Computed values

tantalum disulphide (R-3m), substitutional Au on the Ta site, 1 in 8; rVV10; unit-cell parameter a: 3.451 Å; cell parameter along the c axis: 35.85 Å; average distance from the impurity site to the 6 nearest atoms: 2.636 Å; relative change in mean atomic volume: 2.037 %
Mg6Pd5Sn (Immm); DFT (PBEsol); B0: 93 GPa
RuCuZn2, (110) film, about 8 Å thick, with Ag for the outermost Cu; HSE06 hybrid DFT (remark: doubtful); work function φ: 4.5 eV
GaAl3Sb4 (I-42m); CAM-B3LYP+SOC; calculated largest Eg near the Fermi energy: 3.732 eV; calculated occupied-unoccupied gap: 3.732 eV
Pt7ZnSi2 (I4/mmm); HSE06 hybrid DFT; N(E) within ~0.2 eV of EF: 0.298 states/eV per atom
Y5Sn3 (P63/mcm), Lu substituting for Y (15-fold site), 1 in 20; rev-vdW-DF2 (remark: doubtful: it includes the strain energy of another functional's geometry); energy of substitution: 0.3 eV
Sc5CSe4 (I4/m), substitutional S on the Se site, 1 in 12; HSE03; N(E) within ~0.4 eV of EF: 0.405 states/eV per atom
IrCo (P-3m1), (10-10)-oriented surface, 9.2 Å film; HSE06 hybrid DFT (remark: doubtful: it includes the strain energy of another functional's geometry); surface energy per unit area: 2.3 J m⁻²
ordered Rb0.5K0.5N3 (I422); PET-OMat-S (machine-learned potential); polycrystalline transverse sound velocity: 1.997 km s⁻¹; θD from the mean sound velocity: 249.9 K
Zr3Nb2N5 (C2/m), (110)-oriented surface, 12.0 Å film; HSE06 hybrid DFT (remark: doubtful: it includes the strain energy of another functional's geometry); surface energy per unit area: 2.3 J m⁻²
Sc5ZrRh6 (C2/m), substitutional Ag on the Rh site (next to 6 Sc and 2 Zr), 1 in 18; BEEF-vdW (remark: doubtful: it includes the strain energy of another functional's geometry); energy of substitution: 1.9 eV
Bi2Sb4SeTe8, freestanding sheet; HISS; calculated largest Eg near the Fermi energy: 1.300 eV; calculated occupied-unoccupied gap: 1.300 eV
Ba5Se2S2Te (Immm); DFT-LDA (remark: doubtful: it includes the strain energy of another functional's geometry); enthalpy of formation: -2.2 eV per atom
ordered Mg0.5Hg0.5S (R-3m), (11-20)-oriented surface, 7.9 Å film; DFT (PBEsol); surface energy per unit area: 0.3 J m⁻²
Hf2NiC (Cmcm); PET-OMat-S (machine-learned potential) (remark: without LO-TO splitting); highest phonon wavenumber at q = 0 (without LO–TO splitting): 616 cm⁻¹
Hf5Te8 (C2/m), neutral Hf vacancy (site 1 of 3), 26-atom cell; r2SCAN meta-GGA; N(E) within ~0.4 eV of EF: 0.360 states/eV per atom